DFT results

(0001) Ca₃InN₃ surface [P6₃/m, no. 176], film thickness 12.5 Å by GGA-PBEsol -> calculated direct band gap 0.972 eV
In2SeS [P2/m] by HSE03+SOC -> calculated direct band gap 1.796 eV, m_h* (harmonic average over directions) 0.319 mₑ
InGaTe₃ [Cc, no. 9] by HSE -> calculated direct band gap 1.437 eV
Cs₂PbF₆ [P3̄m1, no. 164] by GGA-PBEsol -> calculated direct band gap 3.821 eV
(010) SnPtO₄ surface [Cmmm, no. 65], film thickness 9.9 Å by HISS+SOC -> calculated direct band gap 1.398 eV
platinum disulphide [P6₃mc, no. 186], atomically thin sheet, 1-layer by sX-LDA -> calculated direct band gap 2.309 eV
InAlSb2 [P-4m2], (100) surface, 15.7 Å film by PBEsol+D3 -> calculated direct band gap 0.706 eV
Hg3STe2 [Cmc21], (100) surface, 20.0 Å film by HSE03 -> calculated direct band gap 0.638 eV
(101̄0) KRhSe₂ surface [P3̄m1, no. 164], film thickness 9.9 Å by HSEsol -> calculated direct band gap 1.176 eV
Tl2ZnF4 [I4/mmm], (001) surface, 6.9 Å film by HSE -> calculated direct band gap 5.359 eV
Ag₂AlF₅, (010)-oriented slab, thickness: approx. 14 Å, indexing: ordered cell, substitution: H for outermost F by HSE -> calculated direct band gap 2.986 eV
magnesium diiodide [P3m1, no. 156], atomically thin sheet, 4 layers thick by evGW0@r2SCAN -> calculated direct band gap 6.258 eV
KLi2As [Pmmn] by r²SCAN -> calculated direct band gap 1.202 eV
(001) KLiCu₂Cl₄ surface [I222, no. 23], film thickness 8.0 Å by HSE -> calculated direct band gap 4.061 eV
Cu₂ZrSSeTe [C2/m, no. 12] by HSE -> calculated direct band gap 1.138 eV
K3NbSe2Te2 [Fmm2] by HSE -> calculated direct band gap 1.999 eV, m_h* (harmonic average over directions) 0.764 mₑ
(100) Ag₂TeS surface [Cmc2₁, no. 36], film thickness 4.4 Å by r2SCAN+rVV10 -> calculated direct band gap 1.517 eV
(001) Ca₂WO₅ surface [C2, no. 5], film thickness 5.4 Å by HSE -> calculated direct band gap 5.199 eV
Ag2SnSe3 [Fdd2], (010) surface, 6.4 Å film by GGA-PBEsol (remark: doubtful: the gap is so narrow that the bands may be crossed or inverted) -> calculated direct band gap 0.517 eV
(010) Pb₇S₅Se₂ surface [P1̄, no. 2], film thickness 8.5 Å by HSE -> calculated direct band gap 1.079 eV
(010) Be₂Zn₃SSe₄ surface [Cm, no. 8], film thickness 3.8 Å by HISS -> calculated direct band gap 4.424 eV
Ca3N2 [P-3m1], (11-20) surface, 7.7 Å film by HSE -> calculated direct band gap 1.288 eV; vs measured: bulk Ca3N2 (α, anti-bixbyite, Ia-3): band gap = 1.55 eV
(100) IrSiTe surface [P2₁/c, no. 14], film thickness 11.5 Å by HSE -> calculated direct band gap 1.042 eV
(100) cobalt phosphoselenide surface [P2₁/c, no. 14], film thickness 16.6 Å by HISS -> calculated direct band gap 1.728 eV
(100) Ba₂Ca₂SbBiS surface [I4mm, no. 107], film thickness 10.4 Å by GGA-PBEsol -> calculated direct band gap 0.932 eV
Cs2UO4 [I4/mmm], (100) surface, 6.6 Å film by GGA-PBEsol -> calculated direct band gap 0.607 eV
Na2CdTiO4 [I-4], (100) surface, 10.2 Å film by HSE -> calculated direct band gap 3.834 eV
(110) germanium ditelluride surface [I4̄2d, no. 122], film thickness 10.3 Å by HSE12 -> calculated direct band gap 1.170 eV
(010) BaTeI surface [Immm, no. 71], film thickness 16.2 Å by HSE12 -> calculated direct band gap 2.175 eV
SrCa₅S₆ [C2/m, no. 12] by r2SCAN+D3(BJ)-ATM -> calculated direct band gap 3.378 eV
(100) Sr₂AlGeAs surface [P2₁/m, no. 11], film thickness 14.6 Å by HISS -> calculated direct band gap 1.058 eV
(112̄0) Pb₂CdSn₂S₅ surface [R3̄m, no. 166], film thickness 4.1 Å by HSE03 -> calculated direct band gap 2.188 eV